Mg2Pt9Ga in P4/mmm by r2SCAN -> real part of the dielectric function at 633 nm 1.9, imaginary part of the relative permittivity at 633 nm 26
Ca2Au3ZnSn4 in P-4m2 by r2SCAN -> V/N 23.6 Å3/atom
magnesium zinc oxide MgZnO2 in P3m1 by GW (G0W0 from r2SCAN) -> theoretical VBM–CBM gap 4.30 eV; vs experimental value: Mg0.5Zn0.5O (alloy): band gap = 4.5 eV (film, metastable solid solution)
intermetallic Co7Ni2 in P-31m by r2SCAN -> density of states at the Fermi level 0.89 per eV per atom
strontium niobium oxide Sr2Nb5O9 in P4/mmm by r2SCAN -> shear modulus of elasticity 109 GPa, Young's modulus 276 GPa, Poisson ratio 0.27, ρ 6.28 g/cm3, B 197 GPa, universal anisotropic index 0.46
Chevrel phase LuMo6S8 by r2SCAN -> density of states at the Fermi level 0.36 per eV per atom
Ag4TeO5 in C2/c by r2SCAN -> electron effective mass for density of states calculations 0.58 m₀, conduction band effective density of states N_c at 300 K 1.1e+19 per cm³, energy offset of the second conduction band from the first 1.15 eV, hole effective mass m_p* 6.3 m₀, hole DOS effective mass 11 m₀, hole effective density of states (Nv) at 300 K 8.8e+20 per cm³
TlPbI2Cl in Cmcm by r2SCAN+rVV10 shifted to the HSE06 gap -> zero-frequency electronic refractive index 2.38, optical dielectric constant 5.67, index of refraction n for 589 nm light 2.55, optical anisotropy Δn in the long-wavelength limit 0.188, birefringence at 589 nm 0.258, V-number 10
Sr3ScSn6 in R-3c by r2SCAN -> worst-axis ρ_0λ 43.9 ×10⁻¹⁶ Ω m²
FrHBr2 in C2/c by r2SCAN -> r²SCAN energy gap without spin-orbit interaction 4.97 eV
C9H9F3N2O3S in P2_1 by r2SCAN+rVV10 -> 2p-projected electron count per C site in the occupied bands 2.4, centre of gravity of the occupied C 2p states with respect to the top of the valence band -5.74 eV, 1s-projected electron count per H site in the occupied bands 0.6, centre of gravity of the occupied H 1s states with respect to the top of the valence band -5.83 eV, 2p-projected electron count per O site in the occupied bands 4.7, centre of gravity of the occupied O 2p states with respect to the top of the valence band -3.26 eV
CaCu2GeSe4 in I-42m by r2SCAN -> centre of gravity of the occupied Se 4p states with respect to the top of the valence band -3.35 eV
intermetallic Sc2MgAu6 in C2/m by r2SCAN -> shortest Mg–Au bond length 2.82 Å, shortest Sc–Au bond length 2.85 Å
intermetallic La5Zn2Ga in I4/mcm by r2SCAN -> density of states at the Fermi level 0.88 per eV per atom
intermetallic SrAg2Au3 in P6/mmm by r2SCAN -> spectral reflectance R(λ) at 450 nm 40 %, spectral reflectance R(λ) at 550 nm 74 %, spectral reflectance R(λ) at 633 nm 79 %, spectral reflectance R(λ) at 650 nm 80 %
strontium uranium scandium phosphide Sr3USc2P6 in C2/m by r2SCAN -> E_form -1.39 eV per atom
intermetallic Ca8Ag2In in Cm by r2SCAN -> shear modulus of elasticity 11.4 GPa, Young's modulus 29.8 GPa, Poisson ratio 0.31, ρ 2.99 g/cm3, B 25.1 GPa, universal anisotropic index 0.61
yttrium silver carbide Y6Ag2C in P2_1/c by r2SCAN -> E_form -0.29 eV per atom
intermetallic Fe2Ga in P-62m by r2SCAN -> perceptual lightness L* 78, a* coordinate in CIELAB color space 1, CIELAB b* 2, metric chroma C*_ab 2
intermetallic RuAl8 in I4/mmm by r2SCAN -> reflectance trough wavelength 460 nm, reflectivity at the bottom of the spectral dip 64 %
zirconium chromium phosphide ZrCrP in I4/mmm by r2SCAN -> density of states at the Fermi level 0.61 per eV per atom
intermetallic YMg11In in C2/m by r2SCAN -> C_abs/V of a small sphere in water (400–700 nm) 8.9 μm²/μm³, C_abs/V of a small sphere in water (700–1350 nm) 2.5 μm²/μm³
neptunium cobalt germanide NpCoGe2 in Cmcm by r2SCAN -> V/N 17.8 Å3/atom
cobalt tantalum sulfide Co2Ta9S6 in P-62m by r2SCAN -> logarithmic volume derivative of the magnetic moment 1.83, B 137 GPa